[r²SCAN+rVV10] AcThBiSb (R3m): theoretical density = 9.14 g/cm3, decomposition energy (negative if stable) = 31 meV per atom, E_coh = 5.04 eV per atom, total DOS at the Fermi energy = 0.49 per eV per atom
[r²SCAN, from the optical spectrum] tetragonal Mg₂Ru₂Ge (P4/mbm): Drude plasma frequency = 3.48 eV
[r²SCAN+rVV10] 2H-SiC (P6₃mc): calculated E_P at the smallest direct gap = 0.00 eV
[HSE06] tetragonal RaAl₂F₈ (I-42m): calculated band gap E_g = 9.20 eV
[r²SCAN+rVV10] RbB2F7 (P1): calculated smallest valence-to-conduction band separation at the same k-point = 8.78 eV
[r²SCAN] orthorhombic Ag₂S (P2₁2₁2₁): theoretical density = 7.50 g/cm3, decomposition energy (negative if stable) = 21 meV per atom, E_coh = 3.00 eV per atom; vs experiment: Ag2S (P21/c): cohesive energy = 3.03 eV per atom (heats of formation); Ag2S (acanthite, P21/c): density = 7.22 g/cm³
[mBJ] orthorhombic AgHgGaSe₃ (C222₁): calculated minimum direct gap minus fundamental gap with the modified Becke–Johnson potential = 0.03 eV
[r²SCAN+rVV10] hexagonal BaAuGe (P6₃/mmc): atomic volume = 27.7 Å^3/atom
[r²SCAN] LuNi2Ge2 (I4/mmm): atomic volume = 15.4 Å^3/atom
[PBE] Ir2MnSi (Fm-3m): E_f = -0.34 eV per atom
[r²SCAN+rVV10] rhombohedral ZrOSe (R-3m): atomic volume = 18.0 Å^3/atom
[r²SCAN] hexagonal ZrBeSi (P-6m2): atomic volume = 14.5 Å^3/atom
[r²SCAN] Na2SnF6 (Fddd): high-frequency dielectric constant = 1.83
[PBEsol] La2MgZrO6 (P21/c): static dielectric constant ε_0 = 33.2
[AMSET (r²SCAN's bands fitted to HSE06's, with spin-orbit coupling)] tetragonal CuBe₂BS₄ (I-4), temperature: 300, bands: hse06, carriers: holes, doping: 19: intrinsic hole–polar-phonon scattering rate at 300 K = 7.8 per ps, Seebeck coefficient calculated with AMSET at 300 K and a hole concentration of 10¹⁹ cm⁻³ = 338 uV/K
[r²SCAN] orthorhombic OsP₃ (Pnma): E_f = -0.41 eV per atom
[r²SCAN+rVV10, from the Fermi surface] ThTe3 (Cmcm): direction-averaged plasma frequency = 4.87 eV
[rev-vdW-DF2] orthorhombic GeNCl (Pca2₁): theoretical density = 3.40 g/cm3, decomposition energy (negative if stable) = 8 meV per atom
[r²SCAN] trigonal BaGaGeH (P3m1): theoretical density = 5.47 g/cm3, decomposition energy (negative if stable) = -32 meV per atom, E_coh = 3.39 eV per atom
[HSE06] Zn2In(BO3)Cl2 (R32): calculated band gap E_g = 3.75 eV
[r²SCAN] hexagonal SrPdP (P6₃/mmc): current spin polarization (I_maj − I_min)/(I_maj + I_min) = 0.0 %, lowest intraband plasma frequency over all polarization directions = 0.87 eV, largest principal value of the plasma frequency tensor = 5.85 eV, resistivity–mean free path product = 16.9 10⁻¹⁶ Ω m², (ρλ)_min (best transport axis) = 11.6 10⁻¹⁶ Ω m², (ρλ)_max (worst axis) = 160.2 10⁻¹⁶ Ω m²
[HSE06 with spin-orbit coupling] tetragonal Y₂Sc₂Ge₂C (I4/mmm): E_inv (HSE06, negative for inverted bands) = -1.16 eV, E_g (HSE06+SOC) = 0.00 eV
[r²SCAN+rVV10] PbInI5 (P4/n): net magnetization = 0.00 μ_B/atom
[r²SCAN+rVV10] BeCN2 (Cc): effective hole mass m_h* along the direction of largest mass = 4.81 mₑ, VB1–VB2 splitting at the VBM = 1.11 eV, smallest vertical gap to the next band up among states near the conduction band edge = 3.95 eV, smallest direct gap between the top two valence bands near the band edge = 0.89 eV
[scattering in proportion to the density of states in r²SCAN with spin-orbit coupling] Zn4P2Se (I-4m2), temperature: 300, doping: 18: n-type Seebeck coefficient S at 10¹⁸ cm⁻³ and 300 K (DOS-proportional scattering) = -200 uV/K, Seebeck coefficient at 300 K and a hole concentration of 10¹⁸ cm⁻³ with a scattering rate proportional to the density of states = 363 uV/K
[r²SCAN, from the optical spectrum] cubic CaPb (Pm-3m): Drude plasma frequency = 7.26 eV
[an optimally tuned hybrid (PBE-based, with a spin-orbit correction)] SrPbS2 (I41/amd): calculated difference between the minimum direct gap and the fundamental gap with the optimally tuned hybrid functional = 0.00 eV
[PBEsol] trigonal ScHg₄H₃ (P3m1): E_f = -0.20 eV per atom
[r²SCAN+rVV10] monoclinic BiCr₃S₆ (C2/m): theoretical density = 4.51 g/cm3, decomposition energy (negative if stable) = 35 meV per atom, E_coh = 4.10 eV per atom
[r²SCAN] monoclinic Ba₂Cd(BO₃)₂ (C2/m): net magnetization = 0.00 μ_B/atom
[r²SCAN+rVV10, for the best-conducting or the mean polarisation] tetragonal SrTlIn₂ (P4/mmm): lowest plasmon excitation energy (polarization-averaged or polarized along the best-conducting direction) = 10.77 eV
[PET-MAD, anharmonic (SCPH), on a structure that the potential relaxed and DFT didn't] tetragonal PbZrF₈ (P-4), temperature: 300: lowest static phonon frequency in the supercell at 300 K (SCPH, machine-learned potential) = 60 cm^-1, static-limit frequency of the lowest-lying mode that doubles the unit cell, from SCPH at 300 K with a machine-learned force field = 62 cm^-1, σ^A(300 K) from SCPH using an ML potential = 0.28, vibrational free energy F_vib at T = 300 K (SCPH, ML potential) = 21.6 meV per atom, minimum T with no imaginary phonon modes (SCPH + MLIP) = 0.0 K